Calculations on strontium aluminum niobate (Sr2AlNbO6) (Fm-3m, #225) with r2SCAN+rVV10 yield a crystallographic density Dx of 5.54 g/cc and a crystal binding energy relative to isolated atoms of 6.52 eV atom⁻¹.